DFT results

With GGA-PBEsol, we obtain for an O substitutional on N (site 3 of 4) in InAl2N2P in No. 8 (sublattice concentration 1/12) a calculated gap between filled and empty levels of 0.000 eV.
Calculations on an As substitutional on Te in Pb7S6Te in No. 166 (sublattice concentration 1/4) with GGA-PBEsol yield a calculated gap between filled and empty levels of 0.000 eV and a calculated widest gap near the Fermi level of 0.242 eV.
With r2SCAN meta-GGA, we obtain for an As substitutional on Te in Ag2CdGeSe2Te2 in No. 42 (sublattice concentration 1/8) a calculated gap between filled and empty levels of 0.000 eV.
With HSE06 hybrid DFT, we obtain for Ga2AsSb in Cm a calculated gap between filled and empty levels of 0.153 eV.
Calculations on an In substitutional on Hg (next to 4 Se) in ordered Cd0.2Hg0.8S0.2Se0.8 in No. 22 (sublattice concentration 1/12) with r2SCAN meta-GGA yield a calculated gap between filled and empty levels of 0.000 eV.
Calculations on Ag substituting for Hg in stannite Cu2HgSiTe4 in I-42m (1 in 5) with rev-vdW-DF2 yield a calculated gap between filled and empty levels of 0.000 eV.
Calculations on a neutral Si vacancy (site 4 of 5) in SnSi11 in No. 21 (24-atom host supercell) with GGA-PBEsol yield a calculated gap between filled and empty levels of 0.000 eV.
Calculations on a Sn substitutional on vanadium in alpha-copper(II) orthovanadate in No. 2 (sublattice concentration 1/4) with HSE06 hybrid DFT yield a calculated gap between filled and empty levels of 1.361 eV, a net spin moment of the cell of 5 μB and a largest spin moment on one atom of 0.754 μB.